Computed values

According to r²SCAN+rVV10, monolayer MgCl2 on monolayer HfS2 (parallel, AbC AbC → AbC BcA sliding) (sites lettered from the bottom, anions in capitals, strained to a common lattice) (remark: not checked against measurements) has a sliding barrier relative to AbC AbC stacking of 14.05 meV per unit cell, a sliding barrier per unit area out of AbC AbC stacking of 1.237 meV/Å^2, a sliding barrier starting from the AbC BcA stacking configuration of 7.65 meV per unit cell and an ideal interlayer shear strength for sliding from AbC AbC stacking of 278 MPa.